r²SCAN run on BaTiRhP₂ (No. 119) (remark: doubtful: it includes the strain energy of another functional's geometry) finished: formation energy per atom = -1.2 eV per atom
r²SCAN run on ordered Sr₀.₅Ca₀.₅Si₂ (100) surface (No. 119), slab thickness = 6.5 Å finished: γ_surf = 0.9 J m⁻²
r2SCAN+SOC run on Mg₂Sc₃Cu (No. 123) finished: electronic DOS in a window of about ±0.4 eV centered on the Fermi energy = 0.851 states/eV per atom
r²SCAN run on LaZnIn (P63mc), Cd substituting for Zn, 1 in 8 finished: substitution energy = 0.0 eV
MACE-MPA-0 (machine-learned potential) run on Ru₃AuAl₄ (No. 47), Ga_{Al} defect (next to 6 Al and 8 Ru), substituted fraction x = 1/16 finished: substitution energy = 0.7 eV
HSE run on Zr₂AgIn (No. 123), Cu_{Ag} defect, substituted fraction x = 1/8 finished: electronic DOS in a window of about ±0.4 eV centered on the Fermi energy = 0.650 states/eV per atom
PET-OMAD-S (machine-learned potential) run on HfZrSeTe₃ (No. 8), Sb_{Te} defect (site 2 of 3), substituted fraction x = 1/18 (remark: doubtful: it includes the strain energy of another functional's geometry) finished: substitution energy = 1.3 eV
HSE run on BaSn₃O₄ (No. 190), Bi_{Sn} defect, substituted fraction x = 1/12 (remark: doubtful: a hybrid seldom loses a moment, so this one has probably kept a false state from its start) finished: computed largest Eg near the Fermi energy = 1.451 eV, computed electronic gap between occupied and empty levels = 0.000 eV, net spin magnetisation per cell = 0.000 Bohr magnetons, highest spin moment of any atom = 0.000 Bohr magnetons
GGA-PBEsol run on TiCo₂Si, film, in (110) orientation,, approx. thickness 8 Å, Ni instead of the outermost Co finished: work function Φ = 4.3 eV
GGA-PBEsol run on Ga₃SiSn₄Bi₄ (No. 8) finished: average bond length from Ga to its 12 closest atoms = 3.231 angstrom, average bond length from Si to its 12 closest atoms = 3.183 angstrom
r²SCAN run on CaAu₂GaGe (No. 129) finished: cell parameter a = 4.319 angstrom, length of lattice vector c = 10.87 angstrom, mass density = 9.436 g/cm³, mean nearest-neighbor separation = 2.697 angstrom, shortest interatomic distance = 2.501 angstrom
PET-OMAD-S (machine-learned potential) run on Cs₂CaCd₂S₄ (No. 12) finished: Voigt–Reuss–Hill shear modulus = 15.97 GPa, Young's modulus E in the Hill approximation = 40.34 GPa, Poisson's ratio νH in the Hill approximation = 0.263, longitudinal wave velocity of the polycrystalline aggregate = 3.376 km/s, S-wave velocity of the polycrystalline material = 1.914 km/s, θD from the mean sound velocity = 208.9 K